Calculated properties

We ran DFT (PBEsol) on TaC (space group P-6m2) (on the lattice of TaN) and found that its avg. NN distance rNN is 2.218 Å and its average nearest-neighbor distance at the 6-coordinate C site is 2.218 Å.